Calculated properties

Q: What does RPBE + Boltzmann transport give for LiIr3 [Imm2] (remark: the same calculation in r2SCAN missed its lab check)?
A: The a-axis phonon-limited resistivity at 673 K is 24.7 μΩ cm, the b-axis phonon-limited resistivity at 673 K is 63.8 μΩ cm, the ρph along the c axis at 673 K is 46.0 μΩ cm and the average electrical resistivity over crystal directions at 673 K, phonon scattering only is 38.5 μΩ cm.